DFT results

Sr23BeHf4O32 (space group Cm)
functional: r2SCAN0
calculated band gap: 6.1 eV

NiSb2O4 (space group P42/mbc)
functional: r2SCAN+U+rVV10
calculated band gap: 2.3 eV

thallium bismuth selenide (space group R-3m)
functional: HSE06
calculated band gap: 0.6 eV

Hf7O32PdZr8 (space group P1)
functional: HSE06
calculated band gap: 3.2 eV

Al15O48SiY16 (space group P-1)
functional: r2SCAN0
calculated band gap: 0.0 eV

O9ScTa3 (space group P2_1/m)
functional: HSE06
calculated band gap: 4.9 eV

AsSc3Te3 (space group I4_132)
functional: r²SCAN
calculated band gap: 0.0 eV

NSiTi3 (space group Cmcm)
functional: HSE06
calculated band gap: 0.0 eV

BaNb2V2O11 (space group R-3m)
functional: G0W0 with spin-orbit coupling
calculated band gap: 3.9 eV

Bi2CdO6Ti (space group R3)
functional: HSE06
calculated band gap: 3.9 eV

AgIrS2 (space group R-3m)
functional: HSE06
calculated band gap: 1.8 eV

ZrRh (space group Pnma)
functional: r²SCAN
calculated band gap: 0.0 eV
experimental value: ZrRh (phase not stated): band gap 0 eV (a metal, no gap)

Nd(OH)2Br (space group P21/m)
functional: HSE06
remark: 4f levels left out
calculated band gap: 5.4 eV

HZO (space group P-4m2)
functional: HSE06
calculated band gap: 6.0 eV

InAl3Sb4 (space group P-43m)
functional: HSE06
calculated band gap: 1.5 eV

Sr3Si2O7 (space group I4/mmm), no spin
functional: r²SCAN
calculated band gap: 4.7 eV